Computed values

* SrAu2Ge2 (I4/mmm): DFT-r2SCAN theoretical electronic band gap 0.00 eV
* Sc5Zr3N8 (R-3m), interstitial He: DFT-r2SCAN binding energy of a single interstitial He atom -3.39 eV, effective volume of one added helium atom 5.1 Å^3, net cell magnetic moment change ΔM for one added He atom 0.00 μ_B